Crystal, Space group, Theory, Result
tetragonal Sn2Te3(001) surface, P4/nmm, r2SCAN+rVV10, surface formation energy 0.32 J/m²
cubic ScY3O6, Ia-3, r²SCAN, volume per atom 14.1 A^3/atom
Ti5Co6In, P-3m1, "Meep, on r2SCAN", wire-grid polarisation extinction ratio for 365 nm light 39.9 dB; wire-grid polarizer transmittance at 365 nm 65 %
monoclinic Cu3SrAs2(001) surface, C2/m, r²SCAN, surface formation energy 0.73 J/m²
tetragonal ordered MgGe0.5Si0.5N2, I-4, r²SCAN, density ρ 3.83 g cm⁻³; decomposition energy (negative if stable) 32 meV per atom; atomization energy per atom 4.90 eV/atom
Zn3MnSe4, P-43m, "r2SCAN+rVV10, with HSE06's ε∞", "maximum piezoelectric voltage constant g_33 12.3 mV m/N; largest squared coupling factor of the longitudinal thickness mode 0.0 %; largest squared coupling factor of the thickness-shear mode 0.1 %; (e31,f²/ε)_max 0.0 GPa"
tetragonal barium dioxide, I4/mmm, Boltzmann equation in the hybrid HSE06, mean frequency-normalised phonon linewidth at 300 K from HSE06 Boltzmann transport 28.19 %
Y2PdSb2, P-4m2, "r2SCAN+rVV10, with independent particles", film k at 365 nm 1.93; film RI at 365 nm 2.96